With r²SCAN, we obtain for Zr3Hf2TiGeSi2 in Amm2 a formation energy of -0.78 eV/atom.